a-HfO2 slab with 6.7 surface OH per nm², tetrakis(dimethylamido)hafnium adsorbed on a full inhibitor layer of 1-octanethiol (bound by OctSH + OH* → C8H17S* + H2O; 4.2 per nm²), 1.19 nm² supercell; transition-state theory on optB88-vdW//r2SCAN+rVV10 (remark: not checked against measurements; one patch of a glass that a learned potential made; with estimated vibrations); lg(k_des/s⁻¹), molecular desorption, T = 150 °C 9.7; lg(k_des/s⁻¹), molecular desorption, T = 250 °C 11.5; lg(k_des/s⁻¹), molecular desorption, T = 350 °C 12.7